Formula	Space group	Theory	V/N [Å3/atom]
Cu13Ge2	P-1	r2SCAN	11.9